1. LiZrPtTl (space group F-43m): r2SCAN meta-GGA high-frequency dielectric constant ε_∞ 18.05
2. Li2SnO2 (space group P21/m): r²SCAN, of the electrons alone n_max − n_min 0.488, refr. index 2.180
3. SnGeS2 (space group Pmn21): r²SCAN with independent particles and optB86b-vdW's gap, where absorption reaches 1 per μm (remark: by direct transitions alone, 0.43 eV above the indirect gap) E(α = 1 μm⁻¹) 1.20 eV
4. Sr7W4O19 (space group C2/m): r2SCAN meta-GGA density ρ 6.92 g cm⁻³, energy above the convex hull of competing phases 7 meV per atom, crystal binding energy relative to isolated atoms 6.23 eV per atom
5. VZnB (space group Cmcm): r2SCAN meta-GGA density ρ 6.52 g cm⁻³, energy above the convex hull of competing phases 190 meV per atom, crystal binding energy relative to isolated atoms 4.53 eV per atom, electronic density of states at the Fermi level N(E_F) 0.54 per eV per atom
6. Yb2CdPb (space group P4/mmm): r2SCAN meta-GGA formation energy per atom -0.56 eV per atom
7. rhombohedral perovskite lanthanum aluminate, temperature: 600: Boltzmann equation in PET-MAD (on a structure that the potential relaxed and DFT didn't) phonon mean free path at which the normalized cumulative κ_L reaches 0.5 (BTE with an MLFF, T = 600 K) 2.2 nm
8. CaAuZn (space group Pnma), wavelength: 633, thickness: 10: r2SCAN meta-GGA lowest plasma energy ħω_p over all polarisations 4.61 eV, optical reflectivity at a wavelength of 633 nm 53 %, plasmonic quality factor −ε_1/ε_2 at 633 nm 0.21, L* 81, CIELAB a* -3, color coordinate b* -5